AsH3 adsorbed on GaN(0001) with NH2 on 3/4 of the top Ga atoms and NH3 on the remaining 1/4, adsorbed without dissociation, 0.95/nm² by r2SCAN+rVV10 (remark: the slab has an unscreened polarization field) => closest nonbonded contact between adsorbate As and surface N 3.29 angstrom, largest change in d(As–H) from the free to the adsorbed molecule 0.007 angstrom